Computed values

- Ti-site co-substituted BaTiO3 perovskite (1 Sc + 1 Nb, 8-f.u. cell), stress-free Cm structure, most stable atomic arrangement found: r2SCAN+rVV10 (remark: not checked against measurements) average bond length d_av of Ba 2.850 Å, shortest nearest-neighbour bond length at Ba sites 2.766 Å, effective coordination number of Ba 11.9, max. Ba displacement from ideal site 0.13 Å, average bond length d_av of Ti 1.945 Å, shortest nearest-neighbour bond length at Ti sites 1.828 Å
- alpha-Al2O3 in R-3c, F on O's site next to Y on Al's site, charge -1, atom: F with 1 Al at 1.72 Å and 1 Y at 2.14 Å, part of the defect: HSE06 ΔSCF on r2SCAN geometries (remark: such values missed their lab check, which had only other elements) F 1s core-level binding energy shift relative to substitutional F on the O site in charge state +1 -3.62 eV
- Ir(cyclo[C(CH2CH2)CHCHCHCH])(cod)* → Ir(cod)* + cyclo[C(CH2CH2)CHCHCHCH]* on Ir(100), cod: 1,5-cyclooctadiene: harmonic transition-state theory on optB88-vdW//rev-vdW-DF2 (remark: the same calculation in rev-vdW-DF2 missed its lab check on barriers; close to its periodic image, so may depend on the cell's size; the barrier may be far too high, as the path may not begin at the reactant's lowest pose; no saddle, as the path falls straight to the products) log10(k_rev/s⁻¹) at 300 °C, per site at unit coverages -2.5
- amorphous indium gallium zinc oxide with an atomic ratio of In:Ga:Zn = 10:1:1, Ga atom (bonded to 4 O; 3.66 Å from the defect) at interstitial H (charge -1; as a hydroxyl; nearest metals In at 2.5 Å, In at 2.6 Å, In at 2.7 Å, In at 2.7 Å and In at 3.0 Å): LAK on r2SCAN geometries (remark: such values missed their lab check; a learned potential made the glass; it may ionize in a larger cell; metals trap two of the electrons, and in HSE06 such forms are almost never as stable as charge +1; includes a lasting rearrangement of the glass) ⁷¹Ga quadrupolar coupling constant C_Q 14.9 MHz
- splitting of surface-bound NbBr5 into adsorbed NbBr4 and one bromine adatom on the silicon-terminated (10-12) face of NbSi2 precovered with 5.2 iodine atoms per square nanometer, in-plane cell area 1.53 nm²: optB88-vdW//rev-vdW-DF2 (remark: the same calculation in rev-vdW-DF2 missed its lab check on clean surfaces' barriers; the saddle has no imaginary mode on a rigid slab; the surface itself rearranges; the layer rearranges into a higher form than its reference, and a lower one may exist) transition-state energy referenced to the vapour-phase reactant 0.51 eV
- the reaction RhCl(CO)2* → RhCl(CO)* + CO* on Si-terminated MnP-type RhSi(011) (axes b < a < c) precovered with 3.8 N(CH3)2 per nm², 1.58 nm² cell: optB88-vdW//rev-vdW-DF2 (remark: the same calculation in rev-vdW-DF2 missed its lab check on clean surfaces' barriers) activation energy from the adsorbed reactant 0.97 eV, transition-state energy referenced to the vapour-phase reactant -2.37 eV, change in transition-state energy from the clean surface, with both energies relative to the gas 0.68 eV
- Co in place of Ru at the Σ = 7 (321) symmetric tilt grain boundary (tilt axis [-111]) in CsCl-type RuAl, Γ = 1/1.00 atoms/nm²: DFT (r2SCAN) (remark: not checked against measurements; the host has moments that may be an artifact) ΔW_sep per solute atom (Rice-Wang), solute at the most stable site of either fracture surface, negative for embrittlement -0.17 eV, segregation-induced change in ideal work of fracture per unit area, solute at its most stable site on either fracture surface -0.03 J/m2, solute segregation energy to the free surface of RuAl, substitutional bulk reference, most favourable site on either fracture surface (negative favours segregation) -0.63 eV
- α-cristobalite SiO2(101) with 4.9 single silanols per nm², band of the Si-O stretch of OH bonded to Si (the lower in wavenumber of 2 such; one mode per cell) at the reacting site after the step O-H* + Hf(MeCp)2Me(OMe) → O-Hf(MeCp)2(OMe)* + CH4, 1.6 nm² cell: DFT (PBEsol) (remark: not checked against measurements; another conformer than in r2SCAN+rVV10; the product may have lower forms) absolute IR intensity A per cell (E-field perpendicular to the surface) 71 km/mol